MACE-MPA-0 (machine-learned potential) predicts that monoclinic Zr2GaSe4 (P2/m) (remark: without LO-TO splitting) has a highest zone-center phonon frequency of 212 cm⁻¹.
PET-OMAD-S (machine-learned potential) gives rhombohedral Zn2STe (R3m) (remark: without LO-TO splitting) a highest zone-center phonon frequency of 296 cm⁻¹.
EAM (force field) predicts that tetragonal Ti5MoCu2 (I4/mmm) (remark: without LO-TO splitting) has a highest zone-center phonon frequency of 285 cm⁻¹.
PET-OMAD-S (machine-learned potential) gives Sn13C (Imm2) (remark: without LO-TO splitting) a highest zone-center phonon frequency of 514 cm⁻¹.
HSE06 predicts that Y4AlS3 (I4/mmm) (remark: without LO-TO splitting) has a highest zone-center phonon frequency of 336 cm⁻¹.
EAM (force field) predicts that orthorhombic Cu3Co2PtNi2 (Fmmm) (remark: without LO-TO splitting) has a highest zone-center phonon frequency of 303 cm⁻¹.
SevenNet-l3i5 (machine-learned potential) predicts that tetragonal Pb2ZnF6 (I4/mmm) (remark: without LO-TO splitting) has a highest zone-center phonon frequency of 459 cm⁻¹.
LC-ωPBE predicts that Sr2Ti2SnO8 (C2/m) (remark: without LO-TO splitting) has a highest zone-center phonon frequency of 710 cm⁻¹.
HISS gives tetragonal Sb2InSn (P4/mmm) (remark: without LO-TO splitting) a highest zone-center phonon frequency of 124 cm⁻¹.
PBEsol gives hexagonal PuZn2 (P6/mmm) (remark: without LO-TO splitting) a highest zone-center phonon frequency of 182 cm⁻¹.
EAM (force field) gives tetragonal TaTi5Co2 (P-4m2) (remark: without LO-TO splitting) a highest zone-center phonon frequency of 454 cm⁻¹.
PET-OMat-S (machine-learned potential) gives tetragonal YCuZnGa2 (I4mm) (remark: without LO-TO splitting) a highest zone-center phonon frequency of 250 cm⁻¹.
PET-OMat-S (machine-learned potential) gives monoclinic TiTa2Se4 (C2/m) (remark: without LO-TO splitting) a highest zone-center phonon frequency of 261 cm⁻¹.
PBEsol gives tetragonal Fe2PtCo2NiGa2 (P-4m2) (remark: without LO-TO splitting) a highest zone-center phonon frequency of 272 cm⁻¹.
PBEsol gives orthorhombic Nb4Ni3Rh (Pmmm) (remark: without LO-TO splitting) a highest zone-center phonon frequency of 268 cm⁻¹.
PBEsol gives tetragonal La2Rh4FeSb3 (P-4m2) (remark: without LO-TO splitting) a highest zone-center phonon frequency of 247 cm⁻¹.